Calculated properties

Compound  Space group  Case  Functional  Remark  Result
amorphous In-Ga-Zn-O (In:Ga:Zn = 1:1:2)  -  Zn atom (neighbours O at 1.94, 1.96, 2.06 and 2.14 Å; nearest metal Zn at 2.86 Å), defect-free, quenched sample 7  LAK ΔSCF on r²SCAN geometries  not checked against measurements; a learned potential made the glass  ΔE_B(Zn 2p) with respect to the pristine-film Zn average 0.21 eV
monoclinic hafnia  P2₁/c, no. 14  Sr-Ta pair (Sr_{Hf}–Ta_{Hf}), charge 0, spin 1/2, about C1 symmetry, nucleus: Hf with 7 O at 1.97 to 2.41 Å, 2.09 Å from the atom with the most spin  PBEsol on HSE06 geometries  the isotropic part lacks core polarization  Hf-177 isotropic HFCC -16.1 MHz; axial part (A∥ − A_iso)/2 of the ¹⁷⁷Hf hyperfine tensor -0.95 MHz
TiTaN2  I41/amd  Sb on Ta's site, an ordered alloy  RPBE on r²SCAN geometries  not checked against measurements  solution energy of Sb relative to bulk Sb and bulk Ta 5.98 eV
(101)-oriented alpha-cristobalite SiO₂ with 4.9 Q3 Si-OH surface sites per nm²  -  band of the C-H stretch of CH3 bonded to N (one mode per cell) at the reacting site after the step Hf-O-H* + SiH(NMe2)3 → Hf-O-SiH(NMe2)2* + HNMe2 (earlier: HfCl4 binds at O-H and loses Cl as HCl, then H2O replaces the grafted group's Cl with OH, releasing HCl (three times)), 1.6 nm² cell  PBEsol  not checked against measurements; the product may have lower forms; rough, from few k-points  integrated IR absorption intensity per cell, summed over both in-plane polarisations 77 km/mol
β-Si₃N₄(0001) with 6.0 NH₂/nm² and 6.0 NH/nm²  -  band of the Si-N stretch of NH2 bonded to Hf and Si (one mode per cell) at the reacting site before the step N-Hf(NH2)(NEtMe)2* + NH3 → N-Hf(NH2)2(NEtMe)* + HNEtMe (earlier: Hf(NEtMe)4 binds at N-H and loses NEtMe as HNEtMe, then NH3 replaces the grafted group's NEtMe with NH2, releasing HNEtMe), 1.5 nm² cell  PBEsol  not checked against measurements  surface-normal component of the infrared intensity per cell 48 km/mol
amorphous In-Ga-Zn oxide (In:Ga:Zn = 3:2:1)  -  O atom (bonded to 3 In and 1 Zn at 2.02 to 2.34 Å), defect-free, quenched sample 6  HSE06 on r²SCAN geometries  such values missed their lab check; a learned potential made the glass  nuclear quadrupole coupling constant C_Q of ¹⁷O 3.03 MHz
reaction Ni(CO)₄* → Ni(CO)₃* + CO* on Si-terminated NiSi₂(111) precovered with 5.2 CO per nm²  -  1.15 nm² cell  r²SCAN+rVV10//rev-vdW-DF2  the same calculation in rev-vdW-DF2 missed its lab check on clean surfaces' barriers; the surface itself rearranges; any barrier to entering the layer is left out  transition-state energy relative to the gas-phase reactant -0.05 eV
polar Pca2₁ phase of Hf₀.₅Zr₀.₅O₂ with 3.12 cat.% Sr and compensating vacancies on 1.56% of O sites  -  clamped to the polar phase's (111) plane at -1% biaxial strain, in its own lowest orientation, one quasi-random Zr16Hf15SrO63 cell  r²SCAN+rVV10  not checked against measurements  relative energy with respect to the ferroelectric Pca2_1 film 0.0 meV per formula unit
MgZnO2  Pmc21  Re on Zn's site, an ordered alloy  r²SCAN with HSE06 band edges  spin-orbit coupling matters here, and is left out; less sure for a partly filled d or f shell; a charge may not be stable; an unsure finite-size correction; the host's gap may be too narrow  (+3/+4) thermodynamic transition level above the valence band edge 0.07 eV; (+3/+4) thermodynamic transition level below the conduction band edge 3.79 eV
polar Pca2₁ phase of Hf₀.₂₅Zr₀.₇₅O₂ with 3.12 cat.% Ba and compensating vacancies on 1.56% of O sites  -  stress-free, one quasi-random Zr24Hf7BaO63 cell, single domain, axis 1 the long one and 3 along the polarization as counted from fluorite  HSE06  not checked against measurements  piezoelectric charge constant d33 -1.5 pm/V; piezoelectric charge constant d31 -4.4 pm/V; piezoelectric charge constant d32 -3.1 pm/V; piezoelectric charge constant d15 -4.7 pm/V; piezoelectric charge constant d24 5.9 pm/V; effective d33,f of a film clamped by its substrate, along c -3.61 pm/V
amorphous InGaZnO₄ capped with amorphous Al₂O₃  -  Al atom (bonded to 4 O at 1.75 to 1.99 Å; 3.8 Å from the defect's centre; 2.9 Å into the amorphous Al2O3 from the interface) at an O vacancy with added F (charge +1; 0.9 Å into the amorphous Al2O3 from the interface) in a stack  PBEsol ΔSCF on HSE06 geometries  atoms' shifts narrowly missed their lab check; one small model of the interface; includes a wider rearrangement of the stack; atoms move off their sites; the frozen core made Al's shifts 12% off in test molecules  aluminum 2p binding energy minus its average over the interior of the amorphous Al₂O₃ lacking the defect 0.88 eV; initial-state Al 2p CLS vs. the mean line of the defect-free a-Al₂O₃ interior 0.83 eV; screening contribution to the Al 2p binding-energy shift with respect to the average inside the a-Al₂O₃ without the defect 0.05 eV
a Si vacancy near the interface of SiO2 on Si0.75Ge0.25(110) strained to Si  -  8.7 Å into the Si0.75Ge0.25 from interface 1, at a site bonded to 3 Ge + 1 Si  HSE06  one site in one model; this method missed its lab check  isotropic part of the 29Si hyperfine tensor at the atom with the largest spin, charge state +1 -294.0 MHz
amorphous phase of Al₃O₃N  -  one N2 molecule, at one cell's lowest site, centred 2.53 Å from the nearest atom of the undisturbed glass, closest contact N to O 2.59 Å  PBE0-D3(BJ) on r²SCAN+rVV10 geometries  not checked against measurements; a learned potential made the glass; bonds of the glass change; for the intact gas, which may also react with the glass  insertion energy (from the gas phase, negative when bound) 1.06 eV
amorphous In-Ga-Zn-O (In:Ga:Zn = 3:1:2)  -  12 O atoms (those within 4 Å of the defect) at an O vacancy (charge +2; the missing O was bonded to 2 In, 1 Ga and 1 Zn; nearest metals In at 2.0 Å, Ga at 2.1 Å, In at 2.6 Å, Zn at 2.8 Å and Zn at 3.2 Å)  r2SCAN  not checked against measurements; a learned potential made the glass; includes a lasting rearrangement of the glass; without the cell's charged background, about 0.2 eV higher per unit of positive charge  mean initial-state O 1s core-level shift (CLS) in binding energy vs. the same atoms without the defect 0.35 eV
hydroxylated wurtzite ZnO(0001), with 5.6 bridging OH per nm²  -  C atom (bonded to 3 H and Si; one of 2 alike) of intact adsorbed SiMe2(NMe2)2, coverage 0.92 per nm²  r²SCAN ΔSCF on r²SCAN+rVV10 geometries  not checked against measurements; the slab has an unscreened polarization field; a bond of the surface opens  carbon 1s core-level shift (CLS) vs. the C atom with 3 H and one Si as nearest neighbours in the free SiMe2(NMe2)2 molecule -2.64 eV; initial-state C 1s CLS (ref.: C bonded to 3 H and Si in gas-phase BDMADMS) -1.51 eV; final-state contribution to the C 1s binding-energy shift relative to C bonded to 3 H and Si in gas-phase SiMe2(NMe2)2 -1.13 eV
polar Pca2_1 ZrO₂(001) slab between the (110) faces of two tungsten electrodes shorted together  -  8 cation planes thick, bcc W strained to fit the film, abrupt single-domain model, polarization counted from cubic fluorite, with 1 O removed for each outermost cation at its top interface, polarized toward the top interface  TASK on r²SCAN+rVV10 geometries  the same calculation in HSE06 missed its lab check  n-type Schottky barrier with polarisation pointing away from the interface 1.65 eV; electron barrier height for polarization directed toward the interface 0.59 eV; hole Schottky barrier height with polarization pointing away from the interface 3.48 eV; hole Schottky barrier height with polarization pointing toward the interface 4.54 eV